First-principles data

HISS run on O_i in a-InGaZnO4 (quench rate 270 K/ps), at a site where it rests at charge 0 as a peroxide ion, with O bonded to Ga at 1.84 Å, Zn at 2.01 Å, and O bonded to In at 2.13 Å, Fermi level at the conduction band minimum, against ½O2 (remark: a learned potential made the glass; not checked against measurements, and a related check on crystals missed; one site in one model) finished: energy required to form the defect in charge state 0 = 1.07 eV, energy required to form the defect in charge state -2 = -1.77 eV
r2SCAN on r2SCAN+rVV10 geometries run on unsupported (010) nanosheet comprising 6 cationic layers of m-HfO2 (P21/c), 26 Å² surface cell, 1 O swapped for NH on each of the top and bottom faces (remark: not checked against measurements) finished: surface energy (mean of both faces, relative to the crystal and free NH3 and H2O at 0 K) = 2.24 J/m^2, E − E_ref (ref.: bulk monoclinic P21/c with isolated NH3 and H2O at 0 K) = 614.0 meV per cation, energy of reaction of the bare film with NH3 to release H2O, per O replaced by NH (exothermic if negative) = 1.113 eV
rev-vdW-DF2 run on CH3CO on the (0001) surface of ruthenium precovered with 13.8 oxygen atoms per nm², lateral cell area: 1.02 nm² finished: closest C(ads)–Ru(surf) contact = 2.27 Å, intra-adsorbate C–H bond length = 1.10 Å, carbon–carbon bond length in the adsorbate = 1.50 Å, intra-adsorbate C–O bond length = 1.19 Å
HSE06 run on interstitial H near the interface of monoclinic HfO2(001) on amorphous SiO2, 6.3 Å into the amorphous SiO2 from interface 1, bonded to 1 O at charge +1, bonded to 1 Si at charge -1 (remark: one site in one model; a metastable level; this method missed its lab check; includes rebonding) finished: ΔQ (+1/0) = 4.3 amu^½ Å
PBEsol run on W2N (tungsten nitride) (space group I41/amd, tetragonal), random substitution of nitrogen by hydrogen, 6.2 defects per 100 lattice sites, i.e. 19% of the N sublattice finished: d_min(H–H) = 2.78 Å, shortest H–N distance = 2.86 Å, shortest H–W distance = 1.97 Å, d_min(N–N) = 2.76 Å, shortest N–W distance = 2.06 Å, d_min(W–W) = 2.63 Å
PW6B95-D3(BJ)//ωB97X-D3(BJ) run on homogeneous gas reaction in which Mo(CO)5 oxidatively adds CH4 to afford MoH(CH3)(CO)5 (remark: the same calculation in ωB97M-V missed its lab check on activation energies) finished: H(TS) − H(separated reactants) at 298 K on the singlet (S = 0) surface = 113.3 kJ mol⁻¹
ωB97M-V//r2SCAN+rVV10 run on otherwise H-covered 4H-SiC(0001) with bilayer steps, reaction BH2* → BH* + H* (decomposition of an adsorbed fragment; the group's H moves to a surface C atom that is two bonds from its site) at two neighbouring atoms of a step's edge (C-BH2 and bare C), 2.62 nm² cell (remark: r2SCAN+rVV10 missed its lab check on barriers; other bonds change too) finished: reverse activation energy = 1.77 eV
scalar-relativistic r2SCAN run on an isolated pair of neutral Ca and Kr atoms, lowest electronic state found, spin-unrestricted finished: ⟨S²⟩ at 0.6 Å = 0.00, ⟨S²⟩ at 0.7 Å = 0.00, ⟨S²⟩ at 0.8 Å = 0.00, ⟨S²⟩ at 0.9 Å = 0.00, ⟨S²⟩ at 1 Å = 6.00, ⟨S²⟩ at 1.1 Å = 6.00
r²SCAN run on GaAs (gallium arsenide) (space group F-43m, cubic), pure shear stress on the (001) plane in the [110] direction finished: strain normal to the shear plane at 21% shear strain = 3.7 %, strain normal to the shear plane at 24.5% shear strain = 4.7 %, strain normal to the shear plane at 28% shear strain = 5.9 %, strain normal to the shear plane at 31.5% shear strain = 7.3 %, strain normal to the shear plane at 35% shear strain = 11.3 %
r2SCAN ΔSCF on r2SCAN+rVV10 geometries run on α-cristobalite SiO2(101) surface with 4.9 single silanol groups per nm², Si atom (in a molecule with no bond to the surface; bonded to 2 H and 2 N) of intact adsorbed SiH2(NEt2)2, adsorbed at a surface density of 0.61 × 10¹⁴ per cm² (remark: its lab check passed, but had no case like this) finished: Si 2p3/2 core-electron binding energy (CEBE) from the adsorbate-free substrate's vacuum level on a scale anchored to one measured line = 106.59 eV, ΔEB(Si 2p3/2) relative to the substrate line = -2.06 eV, initial-state contribution to the substrate-referenced silicon 2p3/2 binding-energy shift = -1.50 eV, screening component of the substrate-referenced silicon 2p3/2 binding-energy shift = -0.56 eV
rev-vdW-DF2//r2SCAN+rVV10 run on (110) surface of molybdenum carrying 0.9 I per nm² on the terrace, etch step *Mo + *I → MoI(g) (the Mo is an adatom, and takes I from the terrace), A = 1.12 nm² per surface cell (remark: not checked against measurements; the open-shell product is less sure) finished: net reaction energy after product desorption = 6.47 eV, E_des of the gaseous product = 6.33 eV
r²SCAN run on beta-Si3N4 (space group P63/m), Mg on Si's site next to a vacancy of N, charge +1, on the N site with 3 Si at 1.73 Å finished: q_Bader(N) for one atom 2.2 Å from the defect center = -2.28 e, N Bader charge averaged over 2 atoms located 2.3 Å from the center of the defect = -2.29 e, q_Bader(N) for one atom 2.8 Å from the defect center = -2.30 e, N Bader charge averaged over 2 atoms located 2.9 Å from the center of the defect = -2.31 e, q_Bader(Si) at 3.0 Å from the defect centre (mean of 2 atoms, lower-valued of 2 distinct sets there) = 2.95 e, mean Bader charge on the 2 Si atoms in the higher-valued of 2 groups at 3.0 Å from the defect centre = 3.09 e
transition-state theory on optB88-vdW//r2SCAN+rVV10 run on OH-terminated amorphous Al2O3 (7.2 OH nm⁻²), reaction O-H* + AlMe2(OiPr) → O-AlMe(OiPr)* + CH4 (AlMe2(OiPr) = isopropoxodimethylaluminium) at a full inhibitor layer of aniline (bound by aniline + OH* → C6H6N* + H2O; 4.5 per nm²), less one molecule per cell,, lateral cell area 1.11 nm², under 10 Pa of gas (remark: not checked against measurements; an unconfirmed saddle; one patch of a glass that a learned potential made; other bonds change too; the slab has a lower form; with estimated vibrations) finished: log10(net TOF / s⁻¹) at 150 °C, without competing reactions = -1.3, log10(net TOF / s⁻¹) at 250 °C, without competing reactions = -2.3, log10(net TOF / s⁻¹) at 350 °C, without competing reactions = -3.0
rev-vdW-DF2 run on W(C2H4)F5 on the (110) surface of tungsten (remark: a bond is so stretched that an adsorbate may be little more than its pieces) finished: minimum W(ads)-W(surf) bond distance = 2.66 Å, closest C(ads)–W(surf) contact = 2.21 Å, closest H(ads)–W(surf) contact = 2.02 Å, closest F(ads)–W(surf) contact = 2.10 Å, intra-adsorbate C–H bond length = 1.17 Å, carbon–carbon bond length in the adsorbate = 1.51 Å
r2SCAN+rVV10 run on otherwise hydrogen-covered silicon (110) face, band of the bend of SiH bonded to three Si (2 modes per cell) at the reacting site after the step SiH4(g) → SiH3* + H* (at two bonded surface atoms (bare Si and bare Si)), A_cell = 1.3 nm² (remark: not checked against measurements; this method's intensities are noisy on Si and Ge, and weak ones by twofold or more; the product may have lower forms) finished: infrared intensity I⊥ (per cell, field perpendicular to the surface plane) = 1.3 km/mol
PBEsol ΔSCF on r2SCAN+rVV10 geometries run on OH-terminated bixbyite In2O3(111) with a bridging OH density of 3.4 nm⁻², surface In atom (bonded to 5 O; 1.7 Å below the surface's top heavy atom; one of 3 alike) finished: ΔEB(In 3d5/2) relative to the substrate line = 0.51 eV